{"formula": "Cd15PdTe15", "sg": "No. 31", "xc": "DFT-r2SCAN", "shear modulus [GPa]": 14, "Young's modulus [GPa]": 37}
{"formula": "Zn4GaAl5Se12", "sg": "P1", "xc": "r2SCAN+rVV10", "bulk modulus [GPa]": 38}
{"formula": "CuIn11W12O48", "sg": "No. 12", "xc": "r2SCAN+U", "remark": "the magnetic order is undecided", "largest atomic moment [μB]": 0.63, "magnetisation [T]": 0.13}
{"formula": "FeW4(N3)23NF", "sg": "P1", "xc": "DFT-HSE06", "calculated band gap [eV]": 1.42}
{"formula": "LuCo2Si2", "sg": "No. 139", "xc": "DFT-r2SCAN", "volume [Å³/atom]": 13.9}
{"formula": "titanium trialuminide", "sg": "No. 166", "experimental value": "TiAl3 (tI8, I4/mmm): shear modulus = 93 GPa (polycrystal, average of single-crystal constants); TiAl3 (I4/mmm): Young's modulus = 215 GPa", "xc": "DFT-r2SCAN", "shear modulus [GPa]": 69, "Young's modulus [GPa]": 170}
{"formula": "Li2Sr3B26", "sg": "Pbam", "xc": "DFT-r2SCAN", "volume [Å³/atom]": 9.8}
{"formula": "Ta2W2As", "sg": "No. 129", "xc": "DFT-r2SCAN", "volume [Å³/atom]": 16.9}
{"formula": "orthorhombic scandium tungstate", "xc": "DFT-r2SCAN", "depth of the self-trapped electron's level [eV]": 1.83, "electron self-trapping energy [eV]": 0.54}
{"formula": "W4IrB4", "sg": "No. 12", "case": "(001) surface plane", "xc": "DFT-r2SCAN", "work function [eV]": 4.90}
{"formula": "LaRh2B2", "sg": "I4/mmm", "case": "(116) surface", "xc": "DFT-PBEsol", "surface energy [J/m2]": 1.85}
{"formula": "Mg2ZnO3", "sg": "No. 123", "xc": "DFT-HSE06", "calculated band gap [eV]": 4.18}
{"formula": "Hf2CuZnGe2", "sg": "P42/mmc", "xc": "DFT-r2SCAN", "net moment [μB/atom]": 0.00}
{"formula": "WSi2N4", "sg": "P21/m", "xc": "DFT-r2SCAN", "density [g/cm³]": 6.67, "energy above competing phases [meV/atom]": 164, "cohesive energy [eV/atom]": 6.15, "states at Fermi level [per eV per atom]": 0.09}
{"formula": "NdTiSbO6", "sg": "No. 2", "xc": "HSEsol", "remark": "4f levels left out", "calculated band gap [eV]": 4.53}
{"formula": "MgMo3C3", "sg": "No. 221", "xc": "DFT-r2SCAN", "net moment [μB/atom]": 0.00}
{"formula": "Ca3HfP2Se2", "sg": "No. 65", "xc": "r2SCAN+rVV10", "density [g/cm³]": 4.66, "energy above competing phases [meV/atom]": 121, "cohesive energy [eV/atom]": 5.01}
{"formula": "orthorhombic lanthanum yttrium oxide", "xc": "r2SCAN+rVV10", "elongation of the equilibrium shape": 1.01, "flatness of the equilibrium shape": 1.05, "mean surface energy of the equilibrium shape [J/m²]": 1.35, "formation energy of a 5 nm particle [eV per atom]": -3.655, "sphericity of the equilibrium shape": 0.94}
{"formula": "Pb2MoO5", "sg": "C2/m", "xc": "DFT-HSE06", "calculated least direct gap [eV]": 4.07}
{"formula": "VWSn", "sg": "No. 129", "xc": "DFT-r2SCAN", "density [g/cm³]": 10.40, "energy above competing phases [meV/atom]": 201, "cohesive energy [eV/atom]": 5.20, "states at Fermi level [per eV per atom]": 0.55}
{"formula": "Rb3LuF6", "sg": "No. 15", "case": "no spin", "xc": "r2SCAN+rVV10", "volume [Å³/atom]": 18.8}
{"formula": "wurtzite boron phosphide", "sg": "No. 186", "case": "Be_B center", "xc": "a hydrogen-like model (on r2SCAN's band mass)", "remark": "a hydrogen-like estimate", "defect's acceptor level, above the valence-band top [eV]": 0.08, "defect's deepest level, from the nearer band edge [eV]": 0.08}
{"formula": "nickel germanide", "sg": "No. 198", "case": "dilute As dopant", "xc": "DFT-r2SCAN", "heat of solution of As [eV]": 0.44, "heat of solution of As at saturation [eV]": 0.63, "change of volume by one atom of As [Å³]": 2.0, "excess of the heat at saturation over that from the element [eV]": 0.19}
{"formula": "Y4PoTe5", "sg": "No. 43", "xc": "r2SCAN+rVV10", "shear modulus [GPa]": 23, "Young's modulus [GPa]": 56}